DFT results

1. a-Al2O3 slab with 7.2 surface OH per nm², MoO2Cl2 adsorbed on a full inhibitor layer of benzotriazole (bound by benzotriazole + OH* → C6H4N3* + H2O; 3.6 per nm²), 1.11 nm² periodic slab model: r²SCAN+rVV10 (remark: one patch of a glass that a learned potential made; the slab has a lower form) shortest distance from the molecule's Mo to an inhibitor's C 3.73 Å, height of the precursor's Mo above the undisturbed layer's top heavy atom 1.4 Å, net Bader charge of the adsorbed molecule -0.02 e